- InGaZnO₄ in a low-density amorphous state at 5.53 g/cm³, O atom (bonded to 2 In and 1 Zn; 2.71 Å from the defect) at an O vacancy holding one H (charge -1; as H on metal; the missing O was bonded to 1 In and 2 Ga; nearest metals Ga at 1.6 Å, In at 2.1 Å, Ga at 2.5 Å, Zn at 3.4 Å and In at 3.5 Å): r²SCAN (remark: such values missed their lab check; a learned potential made the glass; metals trap two of the electrons, and in HSE06 such forms are almost never as stable as charge +1; includes a lasting rearrangement of the glass) quadrupole coupling C_Q of ¹⁷O -3.80 MHz, field-gradient asymmetry η 0.67